| compound | case | method | remark | result |
|---|---|---|---|---|
| bare Ru(0001) slab | reaction [C3H3N2]* + Ru(tmm)(CO)3 → [C3H3N2]Ru(tmm)(CO)2* + CO (Ru(tmm)(CO)3 = tricarbonyl(trimethylenemethane)ruthenium) at a full inhibitor layer of imidazole (bound by imidazole → C3H3N2* + ½ H2; 4.4 per nm²), in-plane cell area 1.57 nm² | rev-vdW-DF2//r2SCAN+rVV10 | not checked against measurements; a spectator ligand has slipped on or left its metal; an unconfirmed saddle; the top may be a constrained point on the way into the layer | transition-state energy relative to the separated reactants 0.98 eV; transition-state energy relative to the adsorbed state 1.56 eV |
| a-HfO2 (6.7 OH/nm²) | reaction O-[C4H12NSi]* + MoO2Cl2 → O-MoOCl2(O[C4H12NSi])* at a full inhibitor layer of bis(dimethylamino)dimethylsilane (bound by SiMe2(NMe2)2 + H* → SiC4H12N* + C2H7N; 1.7 per nm²), in-plane cell area 1.19 nm² | optB88-vdW//r2SCAN+rVV10 | not checked against measurements; an unconfirmed saddle; one patch of a glass that a learned potential made | transition-state energy relative to the separated reactants 0.72 eV; transition-state energy relative to the adsorbed state 2.37 eV |
| bare TiN(100) surface | reaction C3H7O* + H2 → iPrOH + H* at a full inhibitor layer of isopropanol (bound by iPrOH → C3H7O* + ½ H2; 5.0 per nm²), in-plane cell area 1.78 nm² | optB88-vdW//r2SCAN+rVV10 | r2SCAN+rVV10 missed its lab check on layers' densities and losses; the reference surface relaxed to a lower form | transition-state energy relative to the separated reactants 0.71 eV; highest energy barrier from a minimum lying on the path itself 0.61 eV; ΔEr for forming the adsorbed products from the non-interacting reactants 0.68 eV; overall energy change of reaction from isolated reactants to isolated products 1.72 eV; ΔE_des (gaseous product) 1.04 eV |
| Al2O3 (amorphous, bare surface) | reaction [C6H5N]H* + Ru(EtCp)2 → [C6H5N]Ru(EtCp)* + EtCpH (Ru(EtCp)2 = bis(ethylcyclopentadienyl)ruthenium) at a full inhibitor layer of aniline (bound by aniline → C6H6N* + H*; 2.7 per nm²), in-plane cell area 1.11 nm² | HSE06-D3(BJ)//r2SCAN+rVV10 | not checked against measurements; an unconfirmed saddle; one patch of a glass that a learned potential made | transition-state energy relative to the separated reactants 2.64 eV; transition-state energy relative to the adsorbed state 4.09 eV |